DFT results

Experimentally, MgSe (zinc blende, F-43m) has a band gap of 4.05 eV (300 K). Within HSE06, MgSe (Cmcm) is found to have a calculated minimum direct band gap of 2.56 eV. Zn2PCl (I-42d) was studied in NEVPT2, where its Co(II) ⁴T1(F) d–d band energy equals 0.7 eV and its d–d excitation energy to the ⁴T_1(P) state of Co(II) equals 2.27 eV. Mg2ReN3 (C2/c) was studied in r2SCAN, where its theoretical density equals 7.91 g/cm3, its atomization energy per atom equals 4.86 eV/atom and its N(EF) equals 0.23 per eV per atom. TbGeSe3 (P2_1/c) was studied in r2SCAN+D4, where its bulk modulus B equals 48 GPa. As measured, W2C (phase not stated) has a formation enthalpy of -6.3 kcal/mol (298 K, combustion calorimetry). Within r2SCAN, W2C (Pbcn) is found to have a formation energy per atom of 0.0 eV/atom. TaW8 (P-3m1) was studied in r2SCAN, where its V/N equals 16 A^3/atom. Within r2SCAN+rVV10, Rb12Na5MoBi6 (P-62m) (remark: the magnetic order is undecided) is found to have a net magnetic moment μ of 0.2 μ_B/atom. CdTeI6 (R-3) was studied in r2SCAN+rVV10, where its calculated band gap equals 1.4 eV. PrFeGe2O7 (P2_1/c) (ion: Cu, by: interstitial, directions: 1) was studied in a search for hops corrected in HSE06 (with a learned potential, which alone relaxed some or all structures), where its lowest barrier to long-range interstitial Cu migration with the HSE06 hybrid functional equals 0.77 eV. Sc6C4O (C2/m) was studied in r2SCAN, where its net magnetic moment μ equals 0.0 μ_B/atom. Cs2Hg3C22 (P-1) was studied in r2SCAN, where its theoretical density equals 4.92 g/cm3, its energy relative to the most stable decomposition products equals 24 meV atom⁻¹, its atomization energy per atom equals 6.35 eV/atom and its N(EF) equals 0.19 per eV per atom. As measured, CuSeO3 (phase not stated) has a formation enthalpy of -386.9 kJ/mol (single crystal, 298.15 K, solution calorimetry). perovskite CuSeO3 (Pnma) was studied in r2SCAN+U, where its formation energy per atom equals -0.9 eV/atom. Pt2Nb4N3 (R-3m) was studied in r2SCAN, where its V/N equals 13 A^3/atom. Within r2SCAN, a (0001)-oriented surface of ThB2C (R-3m) is found to have an electron work function of 2.9 eV. NaPd3 (Pm-3m) was studied in r2SCAN (remark: the magnetic order is undecided), where its net magnetic moment μ equals 0.1 μ_B/atom. Within r2SCAN, Mg2Sc2O5 (Pbam) is found to have a V/N of 10 A^3/atom. Lu2BeO4 (Pnma) was studied in r2SCAN, where its G equals 69 GPa and its E-modulus equals 177 GPa. Within r2SCAN, Ti2TaC3 (Immm) is found to have a theoretical density of 8.26 g/cm3, an energy relative to the most stable decomposition products of -4 meV atom⁻¹, an atomization energy per atom of 7.65 eV/atom and a N(EF) of 0.25 per eV per atom. A neutral oxygen vacancy defect (VO) in Ni4Nb2O9 (Pbcn) (O-rich) was studied in r2SCAN+U, where its formation energy equals 5.2 eV. Within r2SCAN, La2CdAs2P2 (C222) is found to have a theoretical density of 5.72 g/cm3, an atomization energy per atom of 4.11 eV/atom and a N(EF) of 0.212 per eV per atom. CsK2VSe4 (Pnma) was studied in HSE06, where its calculated minimum direct band gap equals 2.12 eV and its calculated band gap including spin-orbit coupling equals 2.10 eV. Within r2SCAN, Ni2Pd5Al8 (R-3m) is found to have a formation energy per atom of -0.8 eV/atom. Within HSE06, CuZn2RhO4 (P-3m1) is found to have a formation energy per atom of -1.2 eV/atom. L12 TiPt3 (Pm-3m) was studied in r2SCAN, where its G equals 119 GPa and its E-modulus equals 308 GPa.